Computed values

HSE06@PBE predicts that monoclinic ordered WSe1.75Te0.25 (Cm, No. 8) (+1.6% uniaxial strain along [010]) has a computed min. direct gap of 1.591 eV.
DFT (PBE) predicts that triclinic In2Al2As3P (P1, No. 1) has a ΔE_f of -0.4 eV per atom.
DFT (PBEsol) gives orthorhombic PdAuSn8 (C222, No. 21) (at 4 GPa) a computed energy band gap of 0.0 eV.
PET-MAD-S 1.6 (machine-learned potential) gives Hf2Ti3NbN6 (C2/m) (-2% biaxial strain in the (001) plane) an E_strain of 14.57 meV/atom and an average in-plane stress (tensile positive) of -11.57 GPa.